Calculated properties

| Formula | Symmetry | System | Functional | Result | experimental value |
|---|---|---|---|---|---|
| GeO<sub>2</sub> | C2/m | +0.5% uniaxial strain parallel to [001] | HSE06 | lattice constant a 11.11 Å; lattice constant b 15.59 Å; lattice constant c 9.433 Å; density 2.645 g/cm³; mean distance to the nearest neighbour 1.728 Å; shortest distance from O to its first shell of neighbours 1.717 Å | unstrained GeO2 (α, tetragonal, P42/mnm): density = 6.239 g/cm³ (293 K) |
| Pd<sub>2</sub>AgSb | P4/mmm | - | PBEsol | bulk modulus 140 GPa | - |
| Ag<sub>2</sub>SiO<sub>3</sub> | P2<sub>1</sub>2<sub>1</sub>2<sub>1</sub> | - | vdW-DF-cx | calculated band gap 0.7 eV | - |
| ordered Sn<sub>0.5</sub>Si<sub>0.5</sub>N | Ima2 | at 5 GPa | PET-OMat-S+D3(BJ) (machine-learned potential) | volume 12 Å³/atom | - |
| 1T-HfS2 | P-3m1 | - | r2SCAN+D3(BJ) | elastic constant C33 37.91 GPa; elastic constant C44 10.23 GPa; Poisson's ratio (Hill average) 0.217 | - |
| ordered Sr<sub>0.5</sub>Ca<sub>0.5</sub>Sn<sub>2</sub> | P2/m | using the BaSrSn<sub>4</sub> cell parameters | HSE06 | calculated band gap 0.0 eV | - |
| PdTl<sub>2</sub>F<sub>6</sub> | P-3m1 | - | LDA | lowest optical phonon at the zone centre (negative if imaginary) 59.76 cm⁻¹ | - |
| KLaP | Imm2 | at 6 GPa | WC | density of states within about 0.2 eV of the Fermi level 0.580 states/eV per atom | - |